Calculated properties

We ran GGA-PBEsol on trigonal K$_2$CsCl$_3$ (P$\bar{3}$m1) and found that its lowest Γ-point phonon frequency excluding acoustic modes (imaginary reported as negative) is 53.83 1/cm, its direction-averaged optical dielectric constant is 2.450, its orientationally averaged refractive index in the long-wavelength limit is 1.565 and its Δn (n$_e$ − n$_o$) is 0.005.

When LiInGe2O6 (R3) is calculated with SevenNet-0 (machine-learned potential), the lowest Γ-point phonon frequency excluding acoustic modes (imaginary reported as negative) is 152.2 1/cm.

We ran r²SCAN on cubic InCu$_4$La (F$\bar{4}$3m) (ε$_{biax}$ = -1% in the (001) plane) and found that its lowest Γ-point phonon frequency excluding acoustic modes (imaginary reported as negative) is 101.2 1/cm.

When Ti4ZrS5Se5 (P3m1) is calculated with rVV10, the lowest Γ-point phonon frequency excluding acoustic modes (imaginary reported as negative) is 16.62 1/cm.